In6As2Se3S (C2) by PBEsol -> transverse speed of sound in a polycrystal 2.186 km/s, elastic Debye temperature 254.7 K